| Formula | Space group | System | Theory | Remark | Result | experiment |
|---|---|---|---|---|---|---|
| hexagonal MgAuB4 | P6/mmm, hexagonal | - | HSE | - | ΔHf 0.3 eV/atom | - |
| tetragonal MgCdHg2Te4 | I-42m, tetragonal | - | HSE | - | average volume per atom 35 Å3/atom | - |
| Ta2CrGe3C6 | P3m1 | on the lattice of Ta2TiGe3C6 | MGGAC | - | DOS near EF (about ±0.4 eV) 0.247 states/eV per atom; spin polarisation of the electronic states near the Fermi level -1.12 %; largest atomic spin magnetic moment 2.554 Bohr magnetons | - |
| L10 NiFe | P4/mmm | - | GGA-PBEsol | - | DOS near EF (about ±0.2 eV) 0.645 states/eV per atom; average Fermi velocity 4.546 10⁵ m/s; spin polarisation of the electronic states near the Fermi level -30.97 %; largest atomic spin magnetic moment 2.533 Bohr magnetons | Fe0.5Ni0.5 (alloy, Fm-3m): ordered moment = 2.6 μB (for Fe, neutron diffraction and magnetometry) |
| MnFe2SiGe | Pmma | - | PBEsol+DMFT | - | largest paramagnetic-state d-shell local moment at long times 2.939 Bohr magnetons; instantaneous d-shell moment (maximum over sites) 3.235 Bohr magnetons | - |
| cubic NbB12 | Fm-3m, cubic | - | PET-OMat-S (machine-learned potential) | - | isotropic shear modulus μ (Hill approximation) 191.8 GPa; Young's modulus E in the Hill approximation 451.9 GPa; C11 400.5 GPa; C12 150.5 GPa; C44 255.7 GPa; ν (Hill average) 0.178 | - |
| cubic Rb3CrTe4 | I-43m, cubic | -1% biaxial strain in the (001) plane | r²SCAN | - | DOS near EF (about ±0.2 eV) 0.636 states/eV per atom; spin polarisation of the electronic states near the Fermi level 98.19 %; largest atomic spin magnetic moment 2.392 Bohr magnetons; energy difference ΔE with respect to the unstrained lattice 0.647 meV/atom; ⟨σ∥⟩ (tension positive) -0.267 GPa | - |
| SnMgSSe | - | sheet | GGA-PBEsol | - | direction-averaged hole mass mh (harmonic mean) 1.479 m₀ | - |
| Ag2POF5 | Imm2 | on the lattice of Ag2AsOF5 | SOGGA | doubtful | direction-averaged hole mass mh (harmonic mean) 6.119 m₀ | - |
| monoclinic Li2CdSiS2Se2 | Cc, monoclinic | -1.5% biaxial strain in the (001) plane | GGA-PBEsol | - | conduction-band effective mass 0.22 m₀ | - |
| Ru4AuGa5 | P4/mmm | - | PET-MAD-S 1.6 (machine-learned potential) | without LO-TO splitting | highest phonon wavenumber at q = 0 (without LO–TO splitting) 235 cm^-1 | - |
| rhombohedral InGa6Sb7 | R3, rhombohedral | - | HISS | - | calculated minimum direct band gap 0.946 eV; direction-averaged hole mass mh (harmonic mean) 0.095 m₀ | - |
| hexagonal NbCrP | P-62m, hexagonal | - | MACE-MPA-0 (machine-learned potential) | without LO-TO splitting | highest phonon wavenumber at q = 0 (without LO–TO splitting) 431 cm^-1 | - |
| CuOI | Pna21 | - | PBEsol0 | - | calculated band gap Eg 1.1 eV | - |
| triclinic C4H12Br6O4Ta2 | P-1, triclinic | -1.5% biaxial strain in the (001) plane | r2SCAN+D3(BJ) | - | energy difference ΔE with respect to the unstrained lattice 0.572 meV/atom; ⟨σ∥⟩ (tension positive) -0.449 GPa | - |
| tetragonal KSrP | P4/nmm, tetragonal | - | TASK | - | direction-averaged hole mass mh (harmonic mean) 1.244 m₀; median energy of optical transitions 5.670 eV | - |